{"formula": "HgZnSeTe", "sg": "Pmm2", "xc": "DFT (PBE)", "cell volume per atom [Å³ per atom]": 30}
{"formula": "zinc-blende beryllium sulphide", "case": "external pressure of 9 GPa", "xc": "WC", "electron effective mass m* [m_e]": 0.34}
{"formula": "YAg2Cd", "sg": "Fm-3m", "xc": "DFT (PBEsol)", "near-Fermi-level density of states (DOS, window half-width ≈ 0.2 eV) [states/eV per atom]": 0.674, "mean carrier speed at the Fermi energy [10⁵ m/s]": 5.178, "G_Hill [GPa]": 22.14, "Young's modulus (Voigt–Reuss–Hill average) [GPa]": 61.19, "c11 [GPa]": 100.5, "c12 [GPa]": 78.97}
{"formula": "B2 ScAg", "case": "external pressure of 10 GPa", "xc": "DFT (r2SCAN)", "near-Fermi-level density of states (DOS, window half-width ≈ 0.2 eV) [states/eV per atom]": 0.672, "mean carrier speed at the Fermi energy [10⁵ m/s]": 5.393, "intraband plasma frequency ω_p (isotropic average) [eV]": 5.631, "ρ_0λ averaged over transport directions [10⁻¹⁶ Ω m²]": 9.352}
{"formula": "Mg3ZnO4", "sg": "Pm-3m", "case": "-2% biaxial strain in the (001) plane", "xc": "DFT (PBEsol)", "bulk modulus K [GPa]": 182}
{"formula": "elpasolite Cs2NaYBr6", "xc": "HSE06@PBE", "calculated bandgap [eV]": 5.6}
{"formula": "CsCl-type LiAg", "sg": "Pm-3m", "xc": "DFT (r2SCAN)", "remark": "doubtful", "mean carrier speed at the Fermi energy [10⁵ m/s]": 9.471}
{"formula": "fcc hafnium metal", "xc": "DFT (PBEsol)", "theoretical density [g/cc]": 13.73, "mean nearest-neighbour (NN) spacing [Å]": 3.126, "a-axis lattice constant [Å]": 4.420, "closest interatomic contact involving hafnium [Å]": 3.126, "observed": "Hf (α, hexagonal, P63/mmc): density = 13.31 g/cm³ (293 K)"}
{"formula": "Zr2TaC2N", "sg": "P-3m1", "xc": "optB88-vdW", "near-Fermi-level density of states (DOS, window half-width ≈ 0.2 eV) [states/eV per atom]": 0.279}
{"formula": "SiSn", "sg": "R-3m", "xc": "DFT (r2SCAN)", "theoretical density [g/cc]": 4.502, "mean nearest-neighbour (NN) spacing [Å]": 2.553, "a-axis lattice constant [Å]": 4.206, "lattice parameter c [Å]": 21.20, "mean bond length between the Sn site and its 4 nearest neighbours [Å]": 2.690}
{"formula": "fcc La", "sg": "Fm-3m", "xc": "DFT (PBEsol)", "a-axis lattice constant [Å]": 5.134, "theoretical density [g/cc]": 6.818, "mean nearest-neighbour (NN) spacing [Å]": 3.630, "average bond length from La to its 12 closest atoms [Å]": 3.630, "observed": "a = 5.296 Å (β, fcc), density = 6.15 g/cm³ (fcc, 293 K)"}
{"formula": "cubic ordered SnTe0.75Se0.25", "sg": "Pm-3m", "xc": "DFT (PBEsol)", "Debye temperature Θ_D from the average sound velocity [K]": 224.0}
{"formula": "trigonal ordered In0.5Sc0.5N", "sg": "P3m1", "case": "using the InAlN2 cell parameters", "xc": "DFT (PBEsol)", "calculated bandgap [eV]": 1.8}
{"formula": "trigonal In2AlN3", "sg": "P3m1", "xc": "PET-OMAD-S (machine-learned potential)", "remark": "without LO-TO splitting", "maximum zone-center phonon frequency (no LO-TO splitting) [cm^-1]": 729}